Computed values

transition state of the gas-phase protolysis Co(EtCp)2 + CH3OH → Co(CH3O)(EtCp) + EtCpH, doublet path; EtCpH: 1-ethylcyclopentadiene by ωB97X-D3(BJ) => d(Co–C) of the breaking bond 2.18 Å, MBO of the breaking Co–C bond 0.93, d(H–O) of the breaking bond 1.34 Å, MBO of the breaking H–O bond 0.30, Co···O separation in the nascent bond 1.89 Å, MBO of the forming Co–O bond 0.55
transition state of the gas-phase reaction CoCp2 + Si(OCH3)(OSiH3)3 → Co(CH3O)Cp + Si(OSiH3)3(cyclo[CHCHCHCHCH]), doublet path, step 1 of 2; second reactant: a molecular model of a methoxy group; surface modeled: silica by ωB97X-D3(BJ) (remark: another of the model's groups binds in the highest saddle, which may lie too low; spin-contaminated) => Co–C distance (bond broken in the reaction) 2.17 Å, Co-C MBO (bond broken on reaction) 1.05, Si–O distance (bond broken in the reaction) 1.79 Å, Si-O MBO (bond broken on reaction) 0.70, cobalt–oxygen distance for the bond that the reaction forms 1.92 Å, Mayer bond index of the Co-O bond that the reaction creates 0.44